Compound; Symmetry; System; Theory; Remark; Surface energy per unit area [J/m^2]
cadmium indium selenide; I-42m; (101) face, slab thickness = 5.2 Å; MACE-MPA-0 (machine-learned potential); -; 0.31
NiAs-type chromium monotelluride; -; (11-20) face, slab thickness = 8.1 Å; r2SCAN; doubtful: it includes the strain energy of another functional's geometry; 0.44
SnSi3CGe3; Cm; (010) face, slab thickness = 5.8 Å; PBE; doubtful: it includes the strain energy of another functional's geometry; 1.00
Bi4Te2Se; R-3m; (11-20) face, slab thickness = 11.0 Å; PBEsol; -; 0.54